Computed values

Calculations on MgNiAs (F-43m) with r2SCAN yield a r2SCAN electron-phonon resistivity at 300 K in the lowest-resistivity direction of 16.15 micro-ohm cm, a r2SCAN electrical resistivity anisotropy ratio (max/min) of 1, a r2SCAN electron-phonon resistivity at 77 K in the Ziman approximation of 2.58 micro-ohm cm, a temperature coefficient of the phonon-limited resistivity at 300 K in r2SCAN of 0.36 % per K, a τ_Drude (300 K, r2SCAN) of 9.4 fs and an intraband plasma energy at the r2SCAN level of 5.69 eV. With r2SCAN, we obtain for Y₃SnB (Pm-3m, #221) a r2SCAN electron-phonon resistivity at 300 K in the lowest-resistivity direction of 74.57 micro-ohm cm, a r2SCAN electrical resistivity anisotropy ratio (max/min) of 1, a r2SCAN electron-phonon resistivity at 77 K in the Ziman approximation of 11.41 micro-ohm cm, a temperature coefficient of the phonon-limited resistivity at 300 K in r2SCAN of 0.398 % per K, a τ_Drude (300 K, r2SCAN) of 19.7 fs and an intraband plasma energy at the r2SCAN level of 1.83 eV. With r2SCAN, we obtain for PbTh₂ON (I-4m2, #119) a r2SCAN electron-phonon resistivity at 300 K in the lowest-resistivity direction of 28.68 micro-ohm cm, a r2SCAN electrical resistivity anisotropy ratio (max/min) of 93.30, a r2SCAN electron-phonon resistivity at 77 K in the Ziman approximation of 10.25 micro-ohm cm, a temperature coefficient of the phonon-limited resistivity at 300 K in r2SCAN of 0.34 % per K, a τ_Drude (300 K, r2SCAN) of 7.1 fs and an intraband plasma energy at the r2SCAN level of 4.01 eV. Calculations on LaBeSiH (P4/nmm, #129) with r2SCAN yield a r2SCAN electron-phonon resistivity at 300 K in the lowest-resistivity direction of 66.18 micro-ohm cm, a r2SCAN electrical resistivity anisotropy ratio (max/min) of 1.06, a r2SCAN electron-phonon resistivity at 77 K in the Ziman approximation of 10.21 micro-ohm cm, a phonon-limited temperature coefficient of resistivity α (300 K) of 0.39 % per K, a τ_Drude (300 K, r2SCAN) of 10.3 fs and an intraband plasma energy at the r2SCAN level of 2.62 eV.